Simulation summary

* non-crystalline InGaZnO4 formed by cooling at 270 kelvin per picosecond, O atom (bonded to 1 In and 2 Ga at 1.85 to 2.12 Å), melt-quench model no. 2, without defects: r2SCAN with semicore states (remark: such values missed their lab check; a learned potential made the glass) C_Q(¹⁷O) 5.56 MHz